Simulation summary

Crystal, Case, Method, Remark, Result
SiH₃ on CH₃-precovered (4.8 nm⁻²) Si-terminated tetragonal WSi₂(112), 1.24 nm² cell, optB88-vdW//rev-vdW-DF2, the same calculation in rev-vdW-DF2 missed its lab check on clean surfaces, formation energy ΔE_f with respect to gaseous SiH₄ and H₂ -0.05 eV
"CH₂CHCH₂/NiSi(010) (Ni/Si-terminated, axis convention b < a < c)", -, r²SCAN+rVV10//rev-vdW-DF2, the same calculation in rev-vdW-DF2 missed its lab check, formation energy ΔE_f with respect to gaseous CH₄ and H₂ 1.55 eV
CH₃C(CH)N adsorbed on the Co/Si-terminated CoSi₂(110) surface, -, RPBE//rev-vdW-DF2, the same calculation in rev-vdW-DF2 missed its lab check, "ΔE_form with CH₄, NH₃ and H₂ gases as the energy reference 3.58 eV"
H_i close to the Si(001)–Al₂O₃ boundary, "6.3 Å into the amorphous Al2O3 from interface 1, the upper (001) face of Si against Al2O3, bonded to 1 O at charge +1, bonded to 2 Al at charge -1, Fermi level at the VBM of Si, against H2 molecules", DFT-HSE06, one site in one model; its depth differs with its charge; not checked against measurements, formation energy for a defect charge of -1 1.56 eV
"near-interfacial germanium vacancy in a SiO₂/Si₀.₅Ge₀.₅ heterostructure ((001) orientation, Si₀.₅Ge₀.₅ strained to match Si)", "3.7 Å into the Si0.5Ge0.5 from interface 1, at a site bonded to 1 Ge + 3 Si, Fermi level at the VBM of Si0.5Ge0.5, against Ge", DFT-r2SCAN, one site in one model; not checked against measurements, formation energy for a defect charge of 0 2.18 eV; formation energy for a defect charge of -1 2.47 eV; formation energy for a defect charge of -2 2.96 eV
hafnium on the silicon site near the HfO₂/silicon(001) interface, "2.7 Å into the Si from interface 2, the lower (001) face of Si against HfO2, at a site bonded to 4 Si, Fermi level at the VBM of Si, against hcp Hf and Si", HISS, one site in one model; not converged with the cell's size; a hybrid's energy for a metal is a doubtful reference; not checked against measurements, formation energy for a defect charge of +1 2.03 eV; formation energy for a defect charge of 0 2.06 eV
atomic H adsorbate on the Si termination of Mo₃Si(110) after preadsorption of I to an areal density of 6.7 atoms/nm², 1.35 nm² cell, rev-vdW-DF2, this method missed its lab check on clean surfaces, reaction energy of formation from gaseous H₂ -0.06 eV; change in E_ads with respect to the pristine surface (positive = less strongly bound) 0.03 eV
interstitial O in amorphous In-Ga oxide (In:Ga = 1:5), "at a site where it rests at charge 0 as a peroxide ion, with O bonded to Ga at 2.00 Å, Ga at 2.09 Å, and O bonded to Ga at 1.87 Å, Ga at 1.99 Å, Fermi level at the conduction band minimum, against ½O2", DFT-r2SCAN, "a learned potential made the glass; not checked against measurements, and a related check on crystals missed; one site in one model; includes a lasting rearrangement of the glass", energy of formation for charge state 0 0.92 eV
chlorine interstitial in a-In₂O₃, "at a site where it rests at charge -1 as a chloride ion, with Cl bonded to In at 2.46 Å, In at 2.93 Å, Fermi level at the conduction band minimum, against ½Cl2", DFT-r2SCAN, a learned potential made the glass; not checked against measurements; one site in one model; includes a lasting rearrangement of the glass, energy of formation for charge state -1 -0.21 eV
cyclo[CCH₂CH₂CHCHCH₂CHCH]* on Rh(100), -, optB88-vdW//rev-vdW-DF2, the same calculation in rev-vdW-DF2 missed its lab check, formation energy ΔE_f with respect to gaseous CH₄ and H₂ 6.06 eV
a-Ga-Zn-O (Ga:Zn = 2:1) containing an F_i defect, "at a site where it rests at charge -1 as a fluoride ion, with F bonded to Ga at 1.92 Å, Zn at 2.09 Å, Fermi level at the conduction band minimum, against ½F2", DFT-HSE06, a learned potential made the glass; not checked against measurements; one site in one model, energy of formation for charge state -1 -3.74 eV
adsorbed TiI on the aluminum-terminated (110) surface of Al₃Ti already bearing 5.7 Al(CH₃) per square nanometer, 1.4 nm² cell, optB88-vdW//rev-vdW-DF2, the same calculation in rev-vdW-DF2 missed its lab check on clean surfaces; the layer rearranges into a lower form than its reference; the search may have missed a lower arrangement of the layer, "energy of formation from Ti(s), HI(g) and H₂(g) -2.12 eV; change in E_ads with respect to the pristine surface (positive = less strongly bound) -0.50 eV"
CH2CH2I adsorbed on Mo(110) precovered with 1.8 CH2CHCHCH2 per nm², 1.12 nm² cell, rev-vdW-DF2, this method missed its lab check on clean surfaces; an adsorbed state may be short-lived; the layer has a lower arrangement that the search missed, "ΔE_form with CH₄, HI and H₂ gases as the energy reference 0.29 eV"
"single absorbed water molecule (intact H₂O or 2 OH) in bulk amorphous In-Zn oxide, In:Zn = 1:3", "at a site beside a void where it rests at charge 0 as two hydroxyls, with O bonded to Zn at 2.00 Å, In at 2.14 Å, Zn at 2.15 Å, and O bonded to Zn at 1.94 Å, Zn at 2.02 Å, Zn at 2.10 Å, Fermi level at the conduction band minimum, against water vapour", DFT-HSE06, "a learned potential made the glass; not checked against measurements, and a related check on crystals missed; without dispersion; one site in one model", energy of formation for charge state 0 -1.18 eV
O vacancy near the interface of monoclinic ZrO₂(001) on amorphous SiO₂, "3.5 Å into the monoclinic ZrO2 from interface 2, at a site bonded to 3 Zr, Fermi level at the VBM of monoclinic ZrO2, against O2 molecules", DFT-r2SCAN, one site in one model; not checked against measurements, formation energy for a defect charge of 0 6.47 eV
tin substituting for indium near the interface of amorphous HfO₂ on amorphous In₃GaZn₂O₈, "2.4 Å into the amorphous In3GaZn2O8 from interface 2, at a site bonded to 6 O, Fermi level at the VBM of amorphous In3GaZn2O8, against grey Sn and tetragonal In", DFT-r2SCAN, one site in one model; not checked against measurements, formation energy for a defect charge of +1 -1.51 eV